Simulation summary

BaO$_{2}$Sn (space group P2$_{1}$/c), (010) face by r²SCAN => E$_{surf}$ 0.25 J/m2
As$_{3}$CoMn$_{2}$ (space group P$\bar{3}$m1), (01$\bar{1}$2) face by r²SCAN => E$_{surf}$ 0.98 J/m2